First-principles data

When C2HfSi (R3m) is calculated with DFT-PBE, the lowest optical phonon at the zone centre (negative if imaginary) is 130.3 cm⁻¹. When S4TaY (P-4m2) is calculated with DFT-PBEsol, the lowest optical phonon at the zone centre (negative if imaginary) is -76.80 cm⁻¹. When Al2TiW (Pmmm) is calculated with EAM (force field), the lowest optical phonon at the zone centre (negative if imaginary) is -33.31 cm⁻¹. We ran MACE-MPA-0 (machine-learned potential) on Ca2MgO5Zn2 (R3m) and found that its lowest optical phonon at the zone centre (negative if imaginary) is 32.48 cm⁻¹. When IrPt (R-3m) (+3% biaxial strain in the (10-10) plane) is calculated with DFT (r2SCAN), the lowest optical phonon at the zone centre (negative if imaginary) is 93.59 cm⁻¹. When CdGeO3 (R-3c) is calculated with DFT-PBEsol, the lowest optical phonon at the zone centre (negative if imaginary) is 58.37 cm⁻¹. We ran rigid-ion Morse (force field) on O4SiTi (Pmn21) and found that its lowest optical phonon at the zone centre (negative if imaginary) is -33.92 cm⁻¹. We ran rigid-ion Morse (force field) on Sr2ZrSnO6 (I4/m) and found that its lowest optical phonon at the zone centre (negative if imaginary) is -45.39 cm⁻¹. When PtSiTa (F-43m) is calculated with DFT-PBEsol, the lowest optical phonon at the zone centre (negative if imaginary) is 169.5 cm⁻¹. When NiPtW2 (Pmmm) is calculated with DFT-PBE, the lowest optical phonon at the zone centre (negative if imaginary) is 81.94 cm⁻¹. We ran DFT-PBE on Ag3NbS4 (P-43m) and found that its lowest optical phonon at the zone centre (negative if imaginary) is 42.13 cm⁻¹. When In2SeS (R3m) is calculated with optB88-vdW, the lowest optical phonon at the zone centre (negative if imaginary) is 40.51 cm⁻¹.